First-principles data

Calculations on Ba4PdAu2 (C2/m) with r2SCAN yield a V_zz(Pd) of -2.16 ×10²¹ V/m², an EFG asymmetry (Pd) of 0.18, a Pd quadrupolar coupling constant C_Q (absolute value) of 34.5 MHz and a highest NQR transition frequency for Pd of 10.3 MHz.

Calculations on CCaGa2Ru2 (P4/mmm) with r2SCAN yield an interband ε_2 averaged over 800–2500 nm of 29.